crystal  symmetry  theory  polycrystalline transverse sound velocity [km s⁻¹]  θ_D^el [K]
ordered Zn0.5Hg0.5Se0.125S0.125Te0.75  Cm, #8  Stillinger-Weber (force field)  1.627  176.7